Crystal & System & Method & Remark & Result \\
\hline
bare MgO(100) & one impact of a neutral 50 eV Ar atom, incident along the normal, aimed at a point 0.1 Å from the middle of the widest gap between the top atoms, on a line that passes 1.40 Å from O at the top and 1.45 Å from Mg at the top, slab at 0 K & PBEsol on r²SCAN geometries & not checked against measurements; one trajectory, not a mean & lasting energy change (of the relaxed slab holding the Ar and whatever left it, at rest, over the untouched slab and the free projectile) 7.12 eV \\
α-cristobalite SiO2(101) with 4.9 single silanols per nm², after adding 2.5 HF per nm² & one impact of a neutral 50 eV Ar atom, incident along the normal, on a line that passes 1.30 Å from O 1.1 Å below the top and 0.26 Å from Si 2.1 Å below the top, slab at 0 K & RPBE on r²SCAN geometries & not checked against measurements; a longer run might end differently; one trajectory, not a mean & lasting energy change (of the relaxed slab and whatever left it, at rest, over the untouched slab and the free projectile) 4.19 eV \\
fluorinated m-HfO$_{2}$($\bar{1}$11) slab with F coverage of 18.3 nm⁻² & one impact of a neutral 50 eV Kr atom, incident along the surface normal, on a trajectory passing 1.14 Å from the F atom 1.0 Å above the top and 1.30 Å from the Hf atom 0.5 Å below the top, substrate at 0 K & PBEsol on r²SCAN geometries & not checked against measurements; a longer run might end differently; one trajectory, not a mean; too near zero to tell its sign & lasting energy change (of the relaxed slab and whatever left it, at rest, over the untouched slab and the free projectile) 0.39 eV \\
Si(111), with one H on each top Si atom, after 5.2 exchanges per nm² of H for Cl & one impact of a neutral 50 eV Ar atom, incident along the normal, aimed at a point 0.1 Å from the highest Si atom, on a line that passes 0.10 Å from H 1.5 Å above the top and 0.10 Å from Si at the top, slab at 0 K & PBEsol on r²SCAN geometries & not checked against measurements; one trajectory, not a mean & lasting energy change (of the relaxed slab and whatever left it, at rest, over the untouched slab and the free projectile) 8.71 eV \\
rearranged form of amorphous Al2O3 with F & one impact of a neutral 50 eV Ar atom, incident along the normal, aimed at a point 0.1 Å from the highest atom, which is F, on a line that passes 0.07 Å from F 1.3 Å above the top and 0.98 Å from Al at the top, slab at 0 K & RPBE on r²SCAN geometries & not checked against measurements; one trajectory, not a mean; a learned potential made the glass & lasting energy change (of the relaxed slab and whatever left it, at rest, over the untouched slab and the free projectile) 0.84 eV \\
rearranged form of amorphous Si3N4 with NH2 and NH & one impact of a neutral 25 eV Ne atom, incident along the normal, aimed at a point 0.1 Å from the highest Si atom, on a line that passes 0.60 Å from H 0.7 Å above the top and 0.66 Å from N at the top, slab at 0 K & r2SCAN & not checked against measurements; a longer run might end differently; one trajectory, not a mean; a learned potential made the glass & lasting energy change (of the relaxed slab and whatever left it, at rest, over the untouched slab and the free projectile) 6.46 eV \\
hydrogen-terminated Si$_{0.5}$Ge$_{0.5}$ (100) in the 2×1 reconstruction with singly capped dimer atoms & one impact of a neutral 25 eV Ar atom, impinging normally, impact parameters 0.67 Å (H, 1.4 Å above the top) and 1.18 Å (Ge, at the top), slab 0 K & PBEsol on r²SCAN geometries & not checked against measurements; a longer run might end differently; one trajectory, not a mean & lasting energy change (of the relaxed slab holding the Ar and whatever left it, at rest, over the untouched slab and the free projectile) 8.47 eV \\
initially bare TiN(100), after adding 8.4 Cl per nm² & one impact of a neutral 50 eV Ar atom, incident along the normal, aimed at a point 0.1 Å from the highest atom, which is Cl, on a line that passes 0.10 Å from Cl 2.2 Å above the top and 0.10 Å from Ti at the top, slab at 0 K & r2SCAN & not checked against measurements; an atom too slow to escape was removed all the same; one trajectory, not a mean & lasting energy change (of the relaxed slab and whatever left it, at rest, over the untouched slab and the free projectile) 2.85 eV \\
initially bare Cu(111) after adding 9.1 Cl per nm² & one impact of a neutral 50 eV Ar atom, incident along the normal, aimed at a point 0.1 Å from the highest atom, which is Cl, on a line that passes 0.11 Å from Cl 1.6 Å above the top and 1.10 Å from Cu 0.4 Å below the top, slab at 0 K & PBEsol on r²SCAN geometries & not checked against measurements; the adsorbed layer starts crowded, so much of this may come from its strain's release; collision chains can meet their periodic images in this cell; a longer run might end differently; one trajectory, not a mean & lasting energy change (of the relaxed slab and whatever left it, at rest, over the untouched slab and the free projectile) 0.83 eV \\
initially bare W(110) after adding 14.2 F per nm² & one impact of a neutral 15 eV Ar atom, incident along the normal, aimed at a point 0.1 Å from the middle of the widest gap between the top atoms, on a line that passes 1.92 Å from F 1.6 Å above the top and 1.74 Å from F 1.2 Å above the top, slab at 0 K & r²SCAN+rVV10 on r²SCAN geometries & not checked against measurements; one trajectory, not a mean & lasting energy change (of the relaxed slab and whatever left it, at rest, over the untouched slab and the free projectile) 0.60 eV \\
GaN(0001), with three Cl for every four top Ga atoms & one impact of a neutral 15 eV Ar atom, incident along the normal, on a line that passes 1.42 Å from Cl 1.8 Å above the top and 0.16 Å from Ga 0.1 Å below the top, slab at 0 K & PBEsol on r²SCAN geometries & not checked against measurements; one trajectory, not a mean; too near zero to tell its sign & lasting energy change (of the relaxed slab and whatever left it, at rest, over the untouched slab and the free projectile) 0.01 eV \\